Simulation summary

| formula | symmetry | case | theory | remark | theoretical band gap [eV] | expt. |
|---|---|---|---|---|---|---|
| CrTa4NbB6 | P2/m | - | WC | - | 0.00 | - |
| PdNiCuSn | Pmmm, No. 47 | - | DFT-LDA | - | 0.00 | - |
| Sn₃VS₂Se₆ | P3m1, No. 156 | - | MGGAC | - | 0.00 | - |
| Mg2LaAs2 | P-3m1 | +3% biaxial strain in the (0001) plane | mBEEF | - | 0.00 | - |
| GeBi₆Te₁₀ | R-3m, No. 166 | under biaxial strain of -2.4% in the (0001) plane | rev-vdW-DF2 | - | 0.54 | - |
| Ba₂MgS₂Br₂ | I4/mmm, No. 139 | - | r2SCANh | - | 3.56 | - |
| VSiP | P4/nmm, No. 129 | - | DFT (PBEsol) | - | 0.00 | - |
| CdAl₄P₄Se | R3m, No. 160 | - | DFT (PBEsol) | - | 1.37 | - |
| IrNi4Ag | P3m1 | - | HSE06 hybrid DFT | - | 0.00 | - |
| SrGe₅Te₆ | C2/m, No. 12 | - | DFT (PBEsol) | - | 0.67 | - |
| Ti₄CoAl₃ | Cm, No. 8 | under biaxial strain of +1% in the (001) plane | DFT (PBEsol) | - | 0.00 | - |
| C₁₂H₂₈NiP₂Se₄ | P2₁/c, No. 14 | at a pressure of 6 GPa | HSE06 hybrid DFT | - | 2.93 | - |
| Sc₂PSe | Pmmn, No. 59 | - | HSE12 | - | 0.00 | - |
| CuGaCl₄ | I-4, No. 82 | - | GW (G0W0@r2SCAN) | - | 3.81 | - |
| Ti2PtCuAl2 | P-6m2 | -1.6% uniaxial strain along [1-100] | r2SCAN meta-GGA | - | 0.00 | - |
| ordered Ge₀.₅Sn₀.₅SSe | Cm, No. 8 | - | HSE06+D3(BJ) | - | 1.12 | - |
| CdZn₅Se₄Te₂ | P31m, No. 157 | under biaxial strain of +0.8% in the (0001) plane | HSE06 hybrid DFT | - | 1.88 | - |
| MgHfN₂ | I4₁/amd, No. 141 | - | TASK | - | 1.73 | - |
| BaMn2PSb | I4mm | - | DFT (PBEsol) | - | 0.00 | - |
| AgSnBi | P4/nmm, No. 129 | - | HSE06 hybrid DFT | - | 0.00 | - |
| NaBaP | F-43m, No. 216 | - | DFT-LDA | - | 1.10 | - |
| EuPo (europium polonide) | Fm-3m, No. 225 | - | HSE06 hybrid DFT | doubtful | 0.95 | - |
| ZrMo₂O₈ (zirconium(IV) molybdate) | P-3m1, No. 164 | uniaxial ε_[11-20] = +2%, ε_⊥ = 0 | HSE06 hybrid DFT | - | 4.52 | - |
| Sn₂HfF₈ | C2/m, No. 12 | ε_biax = +1.5% in the (001) plane, all other strains zero | evGW0@r2SCAN | - | 6.91 | - |
| LiSbO2 | P4/nmm | - | DD-PBE0 | - | 1.40 | - |
| CoRh₃Bi₄S₄ | R3, No. 146 | - | LC-ωPBE | - | 4.88 | - |
| FeSi2 | Cmce | +1.5% biaxial strain in the (100) plane | PBEsol0 | - | 2.35 | unstrained FeSi2 (β, Cmce): band gap 0.86 eV (quasidirect) |
| TiS | P-6m2 | +2.4% biaxial strain in the (11-20) plane, other dimensions held | HSE06 hybrid DFT | - | 0.00 | - |
| wolframite-type scandium orthotantalate | P2/c, No. 13 | - | HSE06 hybrid DFT | - | 5.77 | - |
| SrCo₄P₃ | P4/mmm, No. 123 | constrained to the SrRh₄P₃ lattice | MS-PBEl | - | 0.00 | - |
| HfCoNiSi3 | R3m | - | HSE06 hybrid DFT | - | 0.00 | - |
| Cs₂TaBr₆ | Fm-3m, No. 225 | - | WC | - | 0.00 | - |